compound; system; theory; remark; mean distance from C to 3 In neighbours (for the defect's C) [Å]
cubic In2O3; C–vacancy defect pair (C(O)–V(O)), charge 0, C1 symmetry; HSE06 at r²SCAN's lattice; the defect has a further local mode, which wasn't calculated; 2.123